Hf6NO [P-31c] by r²SCAN → density of states within about 0.4 eV of the Fermi energy 0.483 states/eV per atom
β-cobalt monoaluminide by HSE → density of states within about 0.4 eV of the Fermi energy 0.233 states/eV per atom
trigonal WTaSe3Te [P3m1, trigonal], point defect Te_W× (next to 6 Se), 36-atom cell by r²SCAN (remark: doubtful: the cells may differ in a second way, such as a distortion that only some of them made, so their differences needn't come from the stated change) → density of states within about 0.4 eV of the Fermi energy 0.397 states/eV per atom
orthorhombic Sn3CuAu2 [Cmcm, orthorhombic], point defect Pt_Au, 12.5% Pt by r²SCAN → density of states within about 0.4 eV of the Fermi energy 0.350 states/eV per atom
tetragonal ZnRhHf4 [P4/mmm, tetragonal], point defect Nb_Hf (13-fold site), 1 in 16 by r2SCAN+D3(BJ) → density of states within about 0.4 eV of the Fermi energy 0.592 states/eV per atom
trigonal SnIn6Au2 [P-3m1, trigonal] by BEEF-vdW (remark: doubtful) → density of states within about 0.4 eV of the Fermi energy 0.334 states/eV per atom
rock-salt AgF [Fm-3m] by GGA-PBEsol → density of states within about 0.4 eV of the Fermi energy 0.663 states/eV per atom
hexagonal CuCo3 [P-6m2, hexagonal] by WC → density of states within about 0.4 eV of the Fermi energy 0.982 states/eV per atom, electron spin polarization in an energy window around EF -54.80 %, largest on-site spin moment 1.655 Bohr magnetons
tetragonal PtRu2Nb [P4/mmm, tetragonal], point defect Ta_Nb, 1 in 8 by SOGGA → density of states within about 0.4 eV of the Fermi energy 0.792 states/eV per atom
rhombohedral Sn4AgPt2 [R-3m, rhombohedral], point defect Ga_Sn (4-fold site), 1 in 16 by r²SCAN → density of states within about 0.4 eV of the Fermi energy 0.340 states/eV per atom
Fe5Co3B8 [Pmm2] by HISS → density of states within about 0.4 eV of the Fermi energy 0.181 states/eV per atom, electron spin polarization in an energy window around EF 0.81 %, largest on-site spin moment 2.853 Bohr magnetons
hexagonal RhLaP [P6_3/mmc, hexagonal], point defect Se_P, 1 in 8 by LDA → density of states within about 0.4 eV of the Fermi energy 0.725 states/eV per atom
hexagonal MgCa5 [P-62m, hexagonal], point defect V_Ca× (next to 10 Ca and 2 Mg), 36-atom cell by HSE → density of states within about 0.4 eV of the Fermi energy 0.832 states/eV per atom
Mg2NbIn [P4/mmm] by HISS → density of states within about 0.4 eV of the Fermi energy 0.268 states/eV per atom
tetragonal Pt3Nb [I4/mmm, tetragonal] by r2SCAN+SOC → density of states within about 0.4 eV of the Fermi energy 0.528 states/eV per atom
RuO2 [Pa-3], Cr substituting for Ru, 1 in 8 by HSE → density of states within about 0.4 eV of the Fermi energy 0.169 states/eV per atom, electron spin polarization in an energy window around EF 7.50 %, M_tot per cell 2.158 Bohr magnetons, largest on-site spin moment 2.581 Bohr magnetons
Heusler Co2MnGa [Fm-3m] by LDA → density of states within about 0.4 eV of the Fermi energy 0.789 states/eV per atom, electron spin polarization in an energy window around EF 58.65 %, largest on-site spin moment 2.592 Bohr magnetons [experiment: ordered moment = 3 μB (L21, for Mn)]
hexagonal Al5W [P6_322, hexagonal], point defect As_Al (site 3 of 3), 2.5% As by HSE → density of states within about 0.4 eV of the Fermi energy 0.176 states/eV per atom
ScCoCuSn [F-43m], neutral Co vacancy, 32-atom cell by HISS → density of states within about 0.4 eV of the Fermi energy 0.443 states/eV per atom
rhombohedral MoVTi2C4 [R3m, rhombohedral], point defect Mn_V, 1 in 4 by GGA-PBEsol → density of states within about 0.4 eV of the Fermi energy 0.379 states/eV per atom, electron spin polarization in an energy window around EF -5.20 %, largest on-site spin moment 1.818 Bohr magnetons
cubic NiTaSi [F-43m, cubic] by SCAN → density of states within about 0.4 eV of the Fermi energy 0.698 states/eV per atom
Ta8Al [I4/mmm], neutral Ta vacancy (next to 2 Al and 12 Ta), 27-atom cell by r2SCAN+SOC → density of states within about 0.4 eV of the Fermi energy 1.009 states/eV per atom
ScNi2Al3 [P63/mmc] by LDA → density of states within about 0.4 eV of the Fermi energy 0.434 states/eV per atom
orthorhombic AlMoSr4O8 [Cmmm, orthorhombic] by r²SCAN → density of states within about 0.4 eV of the Fermi energy 0.170 states/eV per atom, electron spin polarization in an energy window around EF 94.93 %